* MgY2N (P63/mmc), Cd substituting for Mg, 1 in 8: PET-OMat-S (machine-learned potential) energy of substitution -0.41 eV